DFT results

formula  space group  system  method  remark  result
Li2Si  R-3m  at the r2SCAN equilibrium geometry  HSE  -  ρ₀λ product along a (constant mean free path approximation) 17.6 ×10⁻¹⁶ Ω m²; resistivity–mean free path product for transport along c, constant-λ approximation 64.9 ×10⁻¹⁶ Ω m²; resistivity-mean free path product ρλ in the constant-λ approximation (from the orientationally averaged conductivity) 23.2 ×10⁻¹⁶ Ω m²
LaIr2B2C  I4/mmm  at the r2SCAN equilibrium geometry  GGA-PBEsol  -  ρ₀λ product along a (constant mean free path approximation) 11.4 ×10⁻¹⁶ Ω m²; resistivity–mean free path product for transport along c, constant-λ approximation 16.3 ×10⁻¹⁶ Ω m²; resistivity-mean free path product ρλ in the constant-λ approximation (from the orientationally averaged conductivity) 12.7 ×10⁻¹⁶ Ω m²
Sc5Re2C7  Cmmm  relaxed using the r2SCAN functional, c the shortest axis and b the longest  HSE  -  ρ₀λ product along a (constant mean free path approximation) 16.5 ×10⁻¹⁶ Ω m²; (ρ₀λ)_b, constant mean free path 143 ×10⁻¹⁶ Ω m²; resistivity–mean free path product for transport along c, constant-λ approximation 26.4 ×10⁻¹⁶ Ω m²; resistivity-mean free path product ρλ in the constant-λ approximation (from the orientationally averaged conductivity) 28.4 ×10⁻¹⁶ Ω m²
Zr5Sn3P  P63/mcm  at the r2SCAN equilibrium geometry  r²SCAN  -  ρ₀λ product along a (constant mean free path approximation) 31.9 ×10⁻¹⁶ Ω m²; resistivity–mean free path product for transport along c, constant-λ approximation 17.2 ×10⁻¹⁶ Ω m²; resistivity-mean free path product ρλ in the constant-λ approximation (from the orientationally averaged conductivity) 24.8 ×10⁻¹⁶ Ω m²
Rh3InPbS2  R-3m  r2SCAN structure  HSE  -  ρ₀λ product along a (constant mean free path approximation) 52.0 ×10⁻¹⁶ Ω m²; resistivity–mean free path product for transport along c, constant-λ approximation 156 ×10⁻¹⁶ Ω m²; resistivity-mean free path product ρλ in the constant-λ approximation (from the orientationally averaged conductivity) 66.9 ×10⁻¹⁶ Ω m²
ZrAu4  Pnma  DFT-r2SCAN optimised structure, b0 < a0 < c0  r²SCAN+SOC  -  ρ₀λ product along a (constant mean free path approximation) 24.6 ×10⁻¹⁶ Ω m²; (ρ₀λ)_b, constant mean free path 15.6 ×10⁻¹⁶ Ω m²; resistivity–mean free path product for transport along c, constant-λ approximation 35.2 ×10⁻¹⁶ Ω m²; resistivity-mean free path product ρλ in the constant-λ approximation (from the orientationally averaged conductivity) 22.5 ×10⁻¹⁶ Ω m²
LuPtAs  P63/mmc  at the r2SCAN equilibrium geometry  LAK  -  ρ₀λ product along a (constant mean free path approximation) 44.5 ×10⁻¹⁶ Ω m²; resistivity–mean free path product for transport along c, constant-λ approximation 16.9 ×10⁻¹⁶ Ω m²; resistivity-mean free path product ρλ in the constant-λ approximation (from the orientationally averaged conductivity) 28.8 ×10⁻¹⁶ Ω m²
Pd3Tl2Se2  R-3m  at the r2SCAN equilibrium geometry  r²SCAN  -  ρ₀λ product along a (constant mean free path approximation) 21.8 ×10⁻¹⁶ Ω m²; resistivity–mean free path product for transport along c, constant-λ approximation 24.3 ×10⁻¹⁶ Ω m²; resistivity-mean free path product ρλ in the constant-λ approximation (from the orientationally averaged conductivity) 22.6 ×10⁻¹⁶ Ω m²
LaAuSb2  P4/nmm  at the r2SCAN equilibrium geometry  r²SCAN+SOC  without dispersion, so weakly bound layers or chains may lie too far apart  ρ₀λ product along a (constant mean free path approximation) 18.4 ×10⁻¹⁶ Ω m²; resistivity–mean free path product for transport along c, constant-λ approximation 207 ×10⁻¹⁶ Ω m²; resistivity-mean free path product ρλ in the constant-λ approximation (from the orientationally averaged conductivity) 26.4 ×10⁻¹⁶ Ω m²
ScNi2Si2  I4/mmm  at the r2SCAN equilibrium geometry  r²SCAN  -  ρ₀λ product along a (constant mean free path approximation) 11.4 ×10⁻¹⁶ Ω m²; resistivity–mean free path product for transport along c, constant-λ approximation 6.54 ×10⁻¹⁶ Ω m²; resistivity-mean free path product ρλ in the constant-λ approximation (from the orientationally averaged conductivity) 9.13 ×10⁻¹⁶ Ω m²
HfSn2  P6222  at the r2SCAN equilibrium geometry  HSE  -  ρ₀λ product along a (constant mean free path approximation) 15.1 ×10⁻¹⁶ Ω m²; resistivity–mean free path product for transport along c, constant-λ approximation 19.1 ×10⁻¹⁶ Ω m²; resistivity-mean free path product ρλ in the constant-λ approximation (from the orientationally averaged conductivity) 16.3 ×10⁻¹⁶ Ω m²
NbPdSi  Pnma  DFT-r2SCAN optimised structure, b0 < a0 < c0  r²SCAN  -  ρ₀λ product along a (constant mean free path approximation) 18.3 ×10⁻¹⁶ Ω m²; (ρ₀λ)_b, constant mean free path 20.7 ×10⁻¹⁶ Ω m²; resistivity–mean free path product for transport along c, constant-λ approximation 17.5 ×10⁻¹⁶ Ω m²; resistivity-mean free path product ρλ in the constant-λ approximation (from the orientationally averaged conductivity) 18.7 ×10⁻¹⁶ Ω m²